DFT results

At the r2SCAN+U level, NiCO$_3$ (space group Pna2$_1$) shows an effective mass of holes in the c direction of 4.0 m₀, a hole effective mass along [010] of 20 m₀ and an effective mass of holes in the a direction of 25 m₀.
According to DFT (r2SCAN), Zr3Ta (space group Cmcm) has an ε″ (interband, 0.5 eV) of 110, an ε″ (interband, 0.75 eV) of 71, an ε″ (interband, 1 eV) of 52, an ε″ (interband, 1.25 eV) of 37, an ε″ (interband, 1.5 eV) of 29 and an ε″ (interband, 2 eV) of 17.
According to DFT (r2SCAN), Ga$_2$Ni$_2$Mg (space group P4/mbm) has an electronic DOS at the Fermi energy of 0.29 per eV per atom.
At the DFT (r2SCAN) level, Al$_{12}$AgY$_4$ (space group Im$\bar{3}$m) shows a compression modulus of 82 GPa.
At the hybrid DFT (HSE06) level, Rb3ScO3 (space group C2/m) shows a theoretical energy gap of 4.02 eV.
According to DFT (r2SCAN), EuAl$_3$B$_4$O$_{12}$ (space group C2) has a hole effective mass along [010] of 5.1 m₀, a m$_h$* (24° from c) of 6.3 m₀ and a hole effective mass at 24° from the normal to the bc plane of 15 m₀.
At the DFT (r2SCAN) level, Sn$_2$Ni (space group Fm$\bar{3}$m) shows an ε″ (interband, 3 eV) of 14 and an ε″ (interband, 5 eV) of 5.4.
At the DFT (r2SCAN) level, Mn$_2$MoGeN (space group P4/mbm) shows a 4d orbital population per Mo atom (occupied states) of 5.2, a molybdenum 4d band centre (filled states only, Fermi level at zero) of -3.03 eV, a 3d orbital population per Mn atom (occupied states) of 5.6, a manganese 3d band centre (filled states only, Fermi level at zero) of -2.92 eV, a 4s orbital population per Ge atom (occupied states) of 1.4 and a germanium 4s band centre (filled states only, Fermi level at zero) of -10.03 eV.
According to DFT (r2SCAN), Zn$_3$CuHf$_2$ (space group Fmmm) has a plasma energy of 4.91 eV, an rms Fermi velocity ⟨v_F²⟩^(1/2) of 4.78 ×10⁵ m/s, a λ × ρ$_0$ of 10.2 ×10⁻¹⁶ Ω m², a ħω_p,min of 4.24 eV, a Drude plasma energy (maximum over directions) of 5.98 eV and a ρλ product along the best axis of 6.76 ×10⁻¹⁶ Ω m².
According to r2SCAN+rVV10, AlCdSbSe (space group R3m) has an elastic shear modulus of 23.4 GPa, an E-modulus of 61.4 GPa, a Poisson's ratio σ of 0.31, a mass density of 4.93 g cm⁻³, a K of 54.8 GPa and a universal anisotropy index (5G_V/G$_R$ + K$_V$/K$_R$ − 6) of 0.78.
According to DFT (r2SCAN), ZnAu$_2$Y$_6$ (space group Immm) has a plasma energy of 1.72 eV, an rms Fermi velocity ⟨v_F²⟩^(1/2) of 1.87 ×10⁵ m/s, a λ × ρ$_0$ of 33.5 ×10⁻¹⁶ Ω m², a ħω_p,min of 1.41 eV, a Drude plasma energy (maximum over directions) of 1.94 eV and a ρλ product along the best axis of 26.5 ×10⁻¹⁶ Ω m².
According to DFT (r2SCAN), Cu$_4$Y$_3$Ge$_2$Si$_2$ (space group Immm) has a mean Bader effective charge Q$_B$ of Y of 1.67 e, a mean Bader effective charge Q$_B$ of Cu of -0.31 e, a mean Bader effective charge Q$_B$ of Ge of -0.82 e and a mean Bader effective charge Q$_B$ of Si of -1.07 e.
At the DFT (r2SCAN) level, YGd$_7$O$_{12}$ (space group I2$_1$2$_1$2$_1$) shows an effective mass of holes in the a direction of 6.1 m₀, an effective mass of holes in the c direction of 7.3 m₀ and a hole effective mass along [010] of 18 m₀.
At the DFT (r2SCAN) level, Fe$_4$YSb$_2$ (space group P4$_2$/mnm) shows an absolute value of eQV_zz/h at the antimony nucleus of 140 MHz and a highest nuclear quadrupole resonance frequency of antimony of 41.3 MHz.
According to r2SCAN+rVV10, spinel Sc$_2$MgTe$_4$ has a bandgap pressure coefficient α$_P$ of -37.5 meV/GPa, a theoretical dE_g/d ln V of 1.84 eV, a theoretical change in the smallest direct energy gap per unit volumetric strain of 1.84 eV and a K of 49.1 GPa.
At the DFT (r2SCAN) level, Al$_2$Ga$_2$CaSr (space group P$\bar{3}$m1) shows a highest nuclear quadrupole resonance frequency of aluminum of 2.72 MHz.
At the r2SCAN+rVV10 level, C$_{17}$H$_{19}$Co (space group P2$_1$) shows a minimum carbon–hydrogen bond distance d$_{min}$ of 1.08 angstrom, a d$_{NN}$(C–C) of 1.37 angstrom and a minimum cobalt–carbon bond distance d$_{min}$ of 1.94 angstrom.
According to r2SCAN+U, In$_2$FeSbO$_7$ (space group Imma) has a net magnetic moment μ of 0.00 μB/atom.
According to DFT (r2SCAN), ErRh2Ge2 (space group I4/mmm) has a mean Bader effective charge Q$_B$ of Er of 1.71 e, a mean Bader effective charge Q$_B$ of Rh of -0.69 e and a mean Bader effective charge Q$_B$ of Ge of -0.16 e.
According to r2SCAN+rVV10, Cs$_8$I$_3$Br$_5$ (space group R$\bar{3}$m) has a minimum cesium–bromine bond distance d$_{min}$ of 3.61 angstrom and a minimum cesium–iodine bond distance d$_{min}$ of 3.79 angstrom.
According to DFT (r2SCAN), Zn$_2$AuMg$_8$ (space group Immm) has a theoretical energy gap of 0.00 eV.
According to DFT (r2SCAN), AgBa$_2$GeSi$_2$ (space group Fmmm) has a real permittivity ε′ at 633 nm of 8.9 and an ε$_2$ at 633 nm of 14.
According to DFT (r2SCAN), NaBiWO4(SeO4) (space group I-4) has a K of 81.4 GPa.
According to r2SCAN+U, Mn$_4$P$_7$O$_{24}$ (space group P$\bar{1}$) has an onset of opposite-spin states below the top of the valence band of 0.62 eV and an energy of the other spin channel's band edge above the conduction band minimum of 1.28 eV.
At the DFT (r2SCAN) level, BiPdMg$_3$ (space group P2$_1$/m) shows a D(E$_F$) with spin-orbit interaction of 0.29 per eV per atom.
At the DFT (r2SCAN) level, CrCoN$_2$ (space group I$\bar{4}$2d) shows an electronic DOS at the Fermi energy of 0.079 per eV per atom.
At the r2SCAN+rVV10 level, C$_{13}$H$_{22}$O$_5$ (space group P$\bar{1}$) shows a theoretical energy gap of 5.11 eV.
According to DFT (r2SCAN), Ga$_3$Ta$_4$Ti$_2$C$_3$ (space group C2/c) has a theoretical energy gap of 0.00 eV.
At the r2SCAN+U level, Li2MnFe(BO3)2 (space group Cc) shows a theoretical E$_g$^dir of 3.22 eV.
According to DFT (r2SCAN), MgSr$_2$Ba$_5$ (space group Pmc2$_1$) has a compression modulus of 10 GPa.
According to hybrid DFT (HSE06), BaCaS$_2$O$_8$ (space group P$\bar{3}$m1) has a theoretical energy gap of 7.19 eV.
At the DFT (r2SCAN) level, InPt$_4$Sc$_3$ (space group Pmma) shows a 5p orbital population per In atom (occupied states) of 2.4 and an indium 5p band centre (filled states only, Fermi level at zero) of -3.89 eV.